When Ru4Sb3AsS4 (space group P1) is calculated with r2SCAN meta-GGA, the average volume per atom is 18 Å^3/atom.

When a neutral missing Cu atom (V(Cu)) (site 2 of 3) in monoclinic NiCu₃ (space group #12) (32-atom supercell) is calculated with r2SCAN meta-GGA, the mean outward relaxation of the nearest neighbours around the defect is -0.029 Å and the maximum host-atom displacement is 0.051 Å.

We ran WC on rhombohedral K₃LaBr₆ (space group #148) (remark: doubtful: it includes the strain energy of another functional's geometry) and found that its formation energy from the elements is -2.0 eV/atom.

When orthorhombic Ba₃Mg₆Pt₃AgAu₂ (space group #42) is calculated with DFT (PBEsol), the formation energy from the elements is -0.6 eV/atom.

When substitutional Co on the Al site (Co(Al)) in cubic Y₃AlN (space group #221) (substitution level 1/7) is calculated with r2SCAN+rVV10, the mean density of states in a window of roughly ±0.4 eV centred on E_F is 0.396 states/eV per atom, the spin polarization ratio near the Fermi energy is -3.21 %, the total spin moment per cell is 1.573 Bohr magnetons and the maximum spin magnetic moment on a single atom is 2.086 Bohr magnetons.

When substitutional S on the P site (S(P)) in monoclinic In₄PAs₃ (space group #6) (substitution level 1/4) is calculated with PET-MAD-S 1.6+D3(BJ) (machine-learned potential), the substitution energy is -0.7 eV.

When In4Al4PNAs6 (space group I-42m) is calculated with r2SCAN meta-GGA, the average volume per atom is 23 Å^3/atom.

We ran TM on rhombohedral CaZnSbH (11-20) (space group #166) (4.3 Å thick) and found that its electron affinity is 3.0 eV.

When Hf substituting for Sc in rock-salt ScN (space group Fm-3m) (12.5% Hf) is calculated with r2SCAN meta-GGA, the mean density of states in a window of roughly ±0.4 eV centred on E_F is 0.102 states/eV per atom.

We ran DFT (PBEsol) on Sn substituting for V in D022 VPt3 (space group I4/mmm) (1 in 9) (remark: doubtful: two programs disagree under PBEsol) and found that its total spin moment per cell is 1.991 Bohr magnetons.

We ran MS-B86bl on a neutral missing Ag atom (V(Ag)) (site 3 of 4) in monoclinic Ag₅Al₇ (space group #6) (24-atom supercell) and found that its mean density of states in a window of roughly ±0.4 eV centred on E_F is 0.298 states/eV per atom.

We ran HSE06 hybrid DFT on orthorhombic LaCuS₂ (100) (space group #62) (21.5 Å thick) and found that its ionization potential is 5.8 eV.

We ran r2SCAN meta-GGA on tetragonal NaGaO₂ (space group #122) and found that its formation energy from the elements is -2.1 eV/atom.

We ran r2SCAN+D3(BJ) on a two-dimensional crystal of monoclinic WMo₂Se₆ (space group #8) (1 layer thick) and found that its mean NN distance is 2.527 Å, its thickness between the outermost atoms is 3.325 Å, its unit-cell parameter a is 3.304 Å and its b is 17.17 Å.

When the (11-20) surface of HgSbAs (space group P3m1) (15.8 Å film) is calculated with r2SCAN meta-GGA, the mean density of states in a window of roughly ±0.2 eV centred on E_F is 0.109 states/eV per atom.

We ran r2SCAN+D3(BJ) on a two-dimensional crystal of tetragonal Sr₂FeO₃Br (space group #129) (1 layer thick) and found that its mean density of states in a window of roughly ±0.2 eV centred on E_F is 0.073 states/eV per atom, its spin polarization ratio near the Fermi energy is -15.23 % and its maximum spin magnetic moment on a single atom is 3.991 Bohr magnetons.

We ran r2SCAN meta-GGA on substitutional Al on the Co site (Al(Co)) (site 2 of 5) in rhombohedral Co₅Pd₂Ni (space group #160) (dopant: Al, 5%) and found that its mean density of states in a window of roughly ±0.4 eV centred on E_F is 0.952 states/eV per atom, its spin polarization ratio near the Fermi energy is -68.00 % and its maximum spin magnetic moment on a single atom is 1.954 Bohr magnetons.

When a neutral missing Sc atom (V(Sc)) (next to 7 Ir, 1 Pt and 6 Sc) in orthorhombic Sc₆Ir₅Pt (space group #65) (36-atom supercell) is calculated with r2SCAN meta-GGA, the mean density of states in a window of roughly ±0.4 eV centred on E_F is 0.311 states/eV per atom.

When monoclinic Sr₃Al₂Ge₄ (space group #12) is calculated with r2SCAN meta-GGA, the average Sr nearest-neighbor distance is 3.141 Å.

We ran DFT (PBEsol) on hexagonal ScCu₃Ga₂ (space group #194) and found that its mean density of states in a window of roughly ±0.4 eV centred on E_F is 0.382 states/eV per atom.

When a neutral missing Sn atom (V(Sn)) in tetragonal CrRh₂Sn (space group #139) (32-atom supercell) is calculated with r2SCAN meta-GGA (remark: doubtful: the average over energy may be far from the value at the Fermi level itself, and can even change the other way), the mean density of states in a window of roughly ±0.4 eV centred on E_F is 0.637 states/eV per atom.

Experimentally, bulk GaN (2H, P63mc) has a band gap of 3.4 eV. When the (110) surface of rock-salt GaN (space group Fm-3m) (4.5 Å film) is calculated with HSE12, the calculated energy band gap is 0.0 eV.

When a neutral S-on-Mo antisite (site 2 of 2) in VMo2NbS8 (space group Cm) (24-atom cell, from the pure elements) is calculated with PET-OMAD-S (machine-learned potential) (remark: doubtful: it includes the strain energy of another functional's geometry), the defect formation enthalpy ΔH_f is 5.0 eV.

We ran HSE06 hybrid DFT on rhombohedral CuGaSn (11-20) (space group #166) (10.7 Å thick) and found that its calculated energy band gap is 0.0 eV.

When hexagonal Sc₂TiB₆ (space group #191) is calculated with r2SCAN meta-GGA, the unit-cell parameter a is 5.375 Å, the lattice parameter c is 3.419 Å, the ρ is 3.934 g/cm³, the mean NN distance is 2.002 Å and the shortest interatomic contact is 1.765 Å.

We ran SevenNet-0 (machine-learned potential) on orthorhombic MgHfTiO₅ (space group #36) and found that its bulk modulus B_0 is 148 GPa.

We ran DFT (PBEsol) on tetragonal SrSeO₄ (001) (space group #88) (12.1 Å thick) and found that its surface energy is 0.4 J m-2.

We ran DFT (PBEsol) on tetragonal Sc₂NiGa (space group #123) and found that its calculated energy band gap is 0.0 eV.

When Rh substituting for Mg (3-fold site) in Mg3BN3 (space group P63/mmc) (1 in 24) is calculated with r2SCAN meta-GGA, the unit-cell parameter a is 3.514 Å, the lattice parameter c is 16.18 Å, the average of the 3 shortest interatomic distances from the doping site is 2.016 Å and the ΔV_atom/V_atom is -0.103 %.

When monoclinic TiGeO₄ (100) (space group #12) (14.0 Å thick) is calculated with DFT (PBEsol), the electron affinity is 4.2 eV.

When a neutral Mo-on-Nb antisite defect (Mo(Nb)) (site 1 of 2) in tetragonal TaNb₂MoCo₁₂ (space group #107) (32-atom supercell, elemental reference states) is calculated with DFT (PBEsol), the defect formation enthalpy ΔH_f is 0.6 eV.

We ran PET-MAD-S 1.6 (machine-learned potential) on orthorhombic RaBiO₂I (space group #63) and found that its bulk modulus B_0 is 34 GPa.